Calculated properties

Compound  System  Method  Remark  Leaving-group distance d(Na–O_lg) at the attacked Na [Å]  Na(attacked)–N(molecule) distance [Å]  Internuclear distance r from the transferred H to the N of the attacking molecule [Å]  Distance between the leaving O and the transferred H [Å]
amorphous phase of Na₂Si₂O₅  reaction Na-O + NH3 → Na-NH2 + H-O of one molecule with one Na-O bond, at one 2.27 Å bond picked for a low transition state, with the attacked Na bonded to 4 O, and the leaving O to 1 Si and 3 Na at angles of 88°, 120° and 139° to the bond, with the molecule beside it, before it reacts  r2SCAN+rVV10  a learned potential made the glass; other bonds change too  3.62  2.42  1.04  1.79